Simulation summary

Calculations on tetragonal YScRh2Te2 (P-4m2) with HSE yield a computed E_gap of 1.01 eV.

With BEEF-vdW, we obtain for a neutral Al-site vacancy (V_Al) (site 1 of 2) in monoclinic Hf4Ta2Al3C3 (C2/c) (24 atoms per supercell, pure elements as reference) (remark: doubtful: it includes the strain energy of another functional's geometry) a formation energy E_f of 3.11 eV.

With EAM (force field), we obtain for the tetragonal PdCu8(100) surface (I4/mmm) (slab thickness = 15.3 Å) a γ_surf of 1.71 J m⁻².

Calculations on P substituting for Se (site 2 of 5) in W4Se5Te3 (Cm) (10% P) with r2SCAN+D3(BJ) yield a cell parameter a of 27.51 angstrom, a lattice parameter b of 3.393 angstrom, a c of 5.847 angstrom, a ⟨d⟩ from the doped site to its 3 NNs of 2.385 angstrom and a lattice volume change on a per-atom basis of -0.665 %.

Calculations on a slab model of the (110) surface of Sr5MgIn4 (thickness ≈ 9 Å) with DFT-LDA yield a computed E_gap of 0.00 eV.

With r²SCAN, we obtain for Ta substituting for Hf (6-fold site) in Hf3Ge2 (P4/mbm) (1 in 18) a near-Fermi-level density of states (DOS, window half-width ≈ 0.4 eV) of 0.584 states/eV per atom.

With r²SCAN, we obtain for the hexagonal V4ZnAlC2(11-20) surface (P-6m2) (slab thickness = 5.8 Å) a near-Fermi-level density of states (DOS, window half-width ≈ 0.2 eV) of 0.742 states/eV per atom.

With HSE, we obtain for a neutral C-site vacancy (V_C) (next to 2 Ta, 2 Ti and 2 W) in orthorhombic Ta2WTiC4 (Cmmm) (32 atoms per supercell, pure elements as reference) (remark: doubtful: it includes the strain energy of another functional's geometry) a formation energy E_f of -0.15 eV.